According to r²SCAN+rVV10, Dy4N2Te3 (P21/c) has a VB1–VB2 splitting of 0.17 eV. According to r²SCAN, Hf3TiC4 (Cmmm) has a density of electronic states at ε_F of 0.12 per eV per atom.